DFT results

Calculations on a CdHg₂S₃(100) slab (space group Imm2, no. 44) (slab thickness = 12.4 Å) with DFT (PBEsol) yield an electron affinity (EA) of 4.95 eV.

Calculations on Rh substituting for Ti in ramsdellite TiO2 (space group Pnma) (1 in 8) with TM (remark: doubtful: it includes the strain energy of another functional's geometry) yield a ΔE_sub of 7.56 eV.

With HSE06 hybrid DFT, we obtain for an orthorhombic-I ZrO₂(010) slab (slab thickness = 5.0 Å) a surface energy σ of 1.59 J/m². As measured, ZrO2 (amorphous) has a mean surface energy of 0.5 J/m² (surface in air, drop solution calorimetry).

With DFT (PBEsol), we obtain for a RbMo₃Se₃(0001) slab (space group P6₃/m, no. 176) (slab thickness = 11.2 Å) an electron work function of 4.32 eV.

With DFT (PBEsol), we obtain for a neutral Sr vacancy (site 1 of 2) in Sr3Mg3Ga8 (space group C2/m) (28-atom cell) an electronic density of states near the Fermi level (within about 0.4 eV) of 0.321 states/eV per atom.

Calculations on MgPt₂Al (space group P4/mmm, no. 123) with r2SCAN meta-GGA yield a formation energy per atom of -1.03 eV/atom.

With DFT (PBEsol), we obtain for the point defect Sb_As in BaTaRuAs₂ (space group I4̄m2, no. 119) (substitution level 1/10) an electronic density of states near the Fermi level (within about 0.4 eV) of 0.555 states/eV per atom.

With r²SCAN+SOC, we obtain for the point defect Al_B in V₅BGe₃ (space group P6₃/mcm, no. 193) (substitution level 1/4) a ΔE_sub of 2.21 eV.

With HSE06 hybrid DFT, we obtain for Si substituting for Al in Zr5Cu2Al (space group C2/m) (1 in 4) a ΔE_sub of -0.38 eV.

With r2SCAN meta-GGA, we obtain for the (10-11) surface of Pt3Zn2 (space group R-3m) (7.3 Å film) an electron work function of 4.91 eV.

Calculations on Pt₂Ni₃B₂ (space group C2/m, no. 12) with r²SCAN+rVV10 yield a calculated bandgap of 0.00 eV.

Calculations on a neutral N-on-Sc antisite in YScGa2N4 (space group P2/m) (32-atom cell) with N12-SX yield a calculated widest band gap in the vicinity of the Fermi level of 2.624 eV and a calculated gap between the highest occupied and lowest unoccupied levels of 2.624 eV.